Computed values

Task: estimate the PET-MAD-S 1.6 (machine-learned potential) result for the (110) face of Sr$_{3}$Ca$_{4}$Zn (space group P4/mmm) (8.2 Å film).
Answer: surface formation energy 0.5 J m-2

Task: estimate the PBEsol result for Zn substituting for Si (next to 1 Ir, 1 Si and 7 Y) in Y2IrSi2 (space group C2/m) (1 in 12) (remark: doubtful: the average over energy may be far from the value at the Fermi level itself, and can even change the other way).
Answer: near-Fermi-level density of states (DOS, window half-width ≈ 0.4 eV) 0.591 states/eV per atom

Q: What does rev-vdW-DF2 give for TiNb$_{3}$C$_{3}$ (space group R3m) (remark: doubtful: it includes the strain energy of another functional's geometry)?
A: The formation energy per atom is -0.6 eV/atom.

Task: estimate the TM result for the (11$\bar{2}$0) face of MgLaNi$_{2}$Ga$_{2}$ (space group P$\bar{3}$m1) (8.4 Å film) (remark: doubtful: it includes the strain energy of another functional's geometry).
Answer: surface formation energy 1.5 J m-2

Task: estimate the PET-OMat-S (machine-learned potential) result for Ge replacing Si (Ge$_\text{Si}$) (8-fold site) in Nb$_{5}$Si$_{4}$ (space group P6$_{3}$/mcm) (1 in 16).
Answer: substitution energy E$_{sub}$ 0.6 eV

Task: estimate the HSE06 result for TaMoIr$_{4}$Co$_{2}$ (space group Pm).
Answer: V/N 14 Å³ per atom

Task: estimate the r2SCAN result for a neutral Rh-on-Ir antisite defect (Rh$_\text{Ir}$) (site 1 of 2) in MoIr$_{6}$Rh (space group P$\bar{6}$m2) (24-atom cell).
Answer: mean outward NN displacement Δr around the defect 0.001 Å and largest displacement of a host atom 0.006 Å

Task: estimate the HSE06 result for Ti2MnRh2AuAl2 (space group P-4m2).
Answer: near-Fermi-level density of states (DOS, window half-width ≈ 0.4 eV) 0.258 states/eV per atom

Q: What does r2SCAN give for the (010) face of ZrMoN$_{2}$ (space group Pnma) (6.1 Å film)?
A: The work function is 3.7 eV.

Q: What does r2SCAN give for a neutral Sn-on-Ir antisite defect (Sn$_\text{Ir}$) (site 1 of 3) in La$_{2}$Ir$_{4}$Sn$_{3}$Ge (space group P$\bar{4}$m2) (30-atom cell)?
A: The mean outward NN displacement Δr around the defect is 0.172 Å and the largest displacement of a host atom is 0.177 Å.

Task: estimate the HISS result for a neutral Pd vacancy (V$_\text{Pd}$) in a sheet of palladium selenite (40-atom cell) (remark: doubtful).
Answer: VBM depth below vacuum 7.1 eV

Q: What does PBEsol give for Sc2CoSiGe (space group C2/m)?
A: The formation energy per atom is -0.9 eV/atom.

Task: estimate the LDA result for Ca$_{5}$ZnPb$_{3}$ (space group P6$_{3}$/mcm) (remark: doubtful: it includes the strain energy of another functional's geometry).
Answer: formation energy per atom -0.5 eV/atom

Q: What does HSE06 give for Sn replacing Sc (Sn$_\text{Sc}$) (site 3 of 3) in scandium(III) selenide (space group R$\bar{3}$) (1 in 16)?
A: The calculated widest gap in the density of states around E$_{F}$ is 0.704 eV, the calculated HOMO-LUMO gap is 0.369 eV, the net spin magnetic moment per cell is 1 μB and the maximum site-projected spin moment is 0.204 μB.
When undoped Sc2Se3 (Fddd) is measured, the band gap is 2.13 eV.

Task: estimate the r²SCAN-L result for Rh replacing Ge (Rh$_\text{Ge}$) in Ge$_{2}$N$_{2}$O (space group Cm) (1 in 12).
Answer: calculated widest gap in the density of states around E$_{F}$ 0.775 eV and calculated HOMO-LUMO gap 0.775 eV

Task: estimate the r²SCAN+rVV10 result for the (100) face of WPtCu (space group P4/nmm) (4.1 Å film).
Answer: surface formation energy 2.9 J m-2